Task: estimate the r²SCAN-D4/SMD//B3LYP-D4 result for the aqueous cleavage of the Si-O bond of Si(OH)3-OGe(OH)3 (a cluster model of SiGe's oxide) by HF2⁻ with NH4⁺ (reactants plus 3 explicit H2O, preformed etchant complex conc. 1 M, associative mechanism) (remark: this method missed its lab check; in ωB97M-V/SMD it lies below a neighboring minimum, so is no barrier from that side).
Answer: Gibbs free energy change from the isolated reactants to the second transition state (hydrogen transfer) at 25 °C 13.9 kJ mol⁻¹ and Gibbs free energy of TS3 (Si-O bond cleavage) relative to the separated reactants at 25 °C 18.9 kJ mol⁻¹

Task: estimate the harmonic transition-state theory on RPBE//rev-vdW-DF2 result for CH$_{3}$OH(ads) → CH$_{3}$O(ads) + H(ads) on Ru(10$\bar{1}$5) at a PhEt precoverage of 1.8 nm⁻² (1.69 nm² cell, PhEt: ethylbenzene) (remark: the reactant is unbound in this method, so this means little).
Answer: log10(k$_{1}$/s⁻¹), forward step, T = 200 °C 11.5, log10(k$_{1}$/s⁻¹), forward step, T = 300 °C 11.7 and log10(k$_{1}$/s⁻¹), forward step, T = 400 °C 11.8

Task: estimate the GGA-PBEsol result for a single Cl adatom on W(100) (remark: not checked against measurements).
Answer: adsorption energy referenced to the isolated gas-phase atom (negative if bound) -4.839 eV

Q: What does HISS give for V_O with added N near the a-ZrO$_{2}$/a-Al$_{2}$O$_{3}$ interface (at a depth of 0.1 Å in amorphous Al$_{2}$O$_{3}$ from interface 1) (remark: one site in one model; the defect moves or rebonds away from this site; a lower structure may be missing; not checked against measurements)?
A: The E$_{bind}$ of N (isolated-atom reference, positive = stable against loss of the atom), E$_{F}$ at mid-gap of amorphous ZrO$_{2}$ is 1.56 eV.

Task: estimate the LAK on r²SCAN geometries result for an O atom (bonded to 2 In and 1 Ga; 3.85 Å from the defect) at an O vacancy (charge +2; the missing O was bonded to 2 Ga and 1 Zn; nearest metals Zn at 2.0 Å, Ga at 2.4 Å, Ga at 3.0 Å, Zn at 3.5 Å and In at 3.6 Å) in amorphous In-Ga-Zn oxide (In:Ga:Zn = 1:4:1) (remark: such values missed their lab check; a learned potential made the glass).
Answer: C_Q(¹⁷O) 5.19 MHz

Q: What does binary-encounter-Bethe (BEB) theory on G0W0 levels//ωB97X-D3(BJ) give for gaseous GeCl(OH)3 (name: chlorotrihydroxygermane) (remark: not checked against measurements)?
A: The 15 eV total electron ionisation (EI) cross-section is 0.953 Å², the 20 eV total electron ionisation (EI) cross-section is 3.34 Å², the 30 eV total electron ionisation (EI) cross-section is 7.10 Å², the 50 eV total electron ionisation (EI) cross-section is 10.6 Å², the 70 eV total electron ionisation (EI) cross-section is 11.6 Å² and the 100 eV total electron ionisation (EI) cross-section is 11.7 Å².

Q: What does PBEsol ΔSCF on HSE06 geometries give for a Si atom (bonded to 3 O at 1.61 to 1.63 Å and 1 Si at 2.35 Å; 1.3 Å from the defect's centre; 4.8 Å into the amorphous SiO2 from the interface) at an O vacancy (charge 0; 4.4 Å into the amorphous SiO2 from the interface) in a stack of SiO$_{2}$ on (11$\bar{2}$0) 4H-SiC (remark: atoms' shifts narrowly missed their lab check; one small model of the interface; the frozen core made Si's shifts 12% too large in test molecules; includes this model's interface dipole)?
A: The ΔE$_{B}$(Si 2p) relative to the mean E$_{B}$ inside the 4H-SiC without the defect is 1.85 eV, the initial-state (IS) core-level shift ΔE$_{IS}$ of Si 2p, with the mean binding energy inside defect-free 4H-SiC taken as zero is 0.61 eV and the total minus initial-state Si 2p core-level shift, both referenced to the mean line inside defect-free 4H-SiC is 1.24 eV.

Q: What does DD-PBE0 on HSE06 geometries give for a Li dopant on a Zr site in monoclinic ZrO$_{2}$ (charge -2, spin 1/2, about C1 symmetry, nucleus: Zr with 7 O at 2.03 to 2.25 Å, 2.17 Å from the atom with the most spin) (remark: this charge is never the stable one; the isotropic part lacks core polarization)?
A: The ⁹¹Zr dipolar hyperfine term T (A∥ = a$_{iso}$ + 2T) is 0.69 MHz.

Q: What does ωB97M-V//ωB97X-D3(BJ) give for the gas-phase reaction MoOCl4 + SiH3OSiOSiH3 → MoO(SiCl(OSiH3)2)Cl3 (second reactant: a molecular model of a twofold Si, which is a silylene; surface modeled: silica) (remark: not checked against measurements)?
A: The enthalpy of reaction at 298 K is -225.4 kJ mol⁻¹, the Gibbs free energy change for the reaction at 100 °C and 1 bar is -157.0 kJ mol⁻¹, the Gibbs free energy change for the reaction at 200 °C and 1 bar is -137.9 kJ mol⁻¹, the Gibbs free energy change for the reaction at 300 °C and 1 bar is -118.9 kJ mol⁻¹ and the Gibbs free energy change for the reaction at 400 °C and 1 bar is -100.0 kJ mol⁻¹.

Task: estimate the r²SCAN result for an Ir dopant on a Sr site in Aurivillius-phase SrBi$_{2}$Ta$_{2}$O$_{9}$ (No. 36).
Answer: Bader charge of the Ir atom in charge state +3 1.88 e, Bader charge of the Ir atom in charge state +2 1.70 e, Bader charge of the Ir atom in charge state +1 1.36 e and Bader charge of the Ir atom in charge state -1 0.62 e

Q: What does rev-vdW-DF2//r²SCAN+rVV10 give for SiMe3(NMe2) adsorbed on Ge(111), with one Cl on each top Ge atom (molecularly adsorbed at 0.80 per nm²) (remark: not checked against measurements)?
A: The electronic adsorption energy ΔE$_{ads}$, exothermic negative is -0.51 eV.

Task: estimate the r²SCAN ΔSCF on r²SCAN+rVV10 geometries result for a C atom (in C2H5O; bonded to 3 H and C) of the adsorbed product of the step OH* + EtOH → OEt* + H2O on hydroxylated (010) surface of β-Ga$_{2}$O$_{3}$ with OH densities of 5.8 nm⁻² (terminal) and 5.8 nm⁻² (bridging) (surface coverage 0.73 nm⁻²) (remark: not checked against measurements; the product may have lower forms).
Answer: C 1s BE shift relative to the free EtOH molecule (C bonded to 3 H and C) -1.08 eV, initial-state part of the C 1s shift (relative to C bonded to 3 H and C in gaseous EtOH) 0.17 eV and final-state (screening) part of the C 1s shift (relative to C bonded to 3 H and C in gaseous EtOH) -1.25 eV